First-principles data

Within r2SCAN+D3(BJ), VCdBr4 in C2/m is found to have a ΔE_f of -1.34 eV per atom. Within MS1, C40 chromium disilicide (-3.6% [0001] uniaxial strain) is found to have a computed direct band gap of 0.938 eV. As measured, unstrained CrSi2 (P6222) has a smallest direct gap of 0.67 eV (optical absorption). Within DFT (PBEsol), monoclinic gallium oxide is found to have a bulk modulus K of 169 GPa. Experimentally, it has a bulk modulus of 202 GPa (β). chromium(II) oxide in P42/mmc was studied in DFT (PBEsol) (remark: not the ground state), where its density of electronic states g(E) within roughly 0.2 eV on either side of the Fermi level equals 0.603 states/eV per atom, its avg. Fermi velocity v_F equals 2.743 10⁵ m/s, its DOS spin polarization near E_F equals 42.70 % and its maximum spin magnetic moment on a single atom equals 2.522 μB. Within HSE06 hybrid DFT, Zn4SSe3 in P3m1 (3 GPa) is found to have a volume per atom of 21.4 A^3/atom. Within HSE06 hybrid DFT, Ti6Ga2C in Fm-3m (remark: doubtful) is found to have a volume per atom of 15.1 A^3/atom. Ag2Hg2P2Se5S3 in P1 was studied in r2SCAN meta-GGA, where its volume per atom equals 24.3 A^3/atom. Lu2SiSe in R-3m was studied in r2SCAN meta-GGA, where its volume per atom equals 23.0 A^3/atom.